Calculated properties

Within DFT (PBEsol), CdZnNF in P3m1 is found to have a lattice constant a of 3.392 Å, a lattice constant c of 5.899 Å, a density of 5.955 g/cm³, a mean distance to the nearest neighbour of 2.090 Å and a shortest distance between two atoms of 1.979 Å.

Within PBE+D3(BJ), a neutral aluminum monovacancy (site 2 of 7) in Al$_7$As$_4$Sb$_3$ in R3m, #160 (vs. pure elements, 42 atoms/cell) (remark: doubtful: it includes the strain energy of another functional's geometry) is found to have a formation energy of 1.98 eV.

Within DFT (PBE), fluorine substituting for oxygen in sodium copper oxide NaCuO$_2$ in C2/m, #12 (16.7% F-doped) (remark: doubtful: the moment doesn't fit the electron count, so bands are partly filled on this k-mesh) is found to have a net spin moment of the cell of 0.695 μB and a largest spin moment on one atom of 0.191 μB.

Within MEAM (force field), a (110)-oriented surface of FeCo$_2$Ni intermetallic in P4/mmm, #123 (6.9 Å thick layer) is found to have a surface energy of 2.20 J/m2.